Calculated properties

| Formula | System | Method | Remark | Result |
|---|---|---|---|---|
| 6-cation-layer rutile (P42/mnm) SnO2(100) slab in vacuum | 2×1 supercell, 2 HF adsorbed on each surface per 30 Å² cell | r2SCAN+rVV10 | not checked against measurements; sensitive to the arrangement of H; the k-mesh can miss a band edge | depth of the bulk conduction band minimum below the mean vacuum level of the two faces 6.66 eV |
| unsupported 6-cation-layer (011) slab cleaved from ferroelectric o-Hf0.5Zr0.5O2 (Pca21) | polar c axis, layer-by-layer Hf/Zr ordering, coverage of 3 H2O on each face with 1 H⁺ relocated from the positive to the negative face, both per 37 Å² | r2SCAN+rVV10 | not checked against measurements; some molecules are loosely bound and turn easily; sensitive to the arrangement of H; the k-mesh can miss a band edge | electron affinity from the bulk CBM at the positive polar surface 1.86 eV; electron affinity E_vac − E_C (bulk E_C, surface with negative bound polarization charge) 2.16 eV |